Calculated properties

Task: estimate the r²SCAN result for (100) cleavage with Pd replacing Cu atoms at the fracture plane in cubic copper (Cu) (Fm-3m, no. 225) (1 Pd per 4 primitive in-plane unit cells (planar density 3.92 × 10¹⁴ cm⁻²), electrically neutral cell, fracture plane between layers initially 1.79 Å apart) (remark: not checked against measurements).
Answer: change in rigid work of separation per Pd atom relative to the pure crystal -0.06 eV, ideal cleavage strength (rigid separation) 23.7 GPa and relative change in peak traction with respect to the pure crystal 0.5 %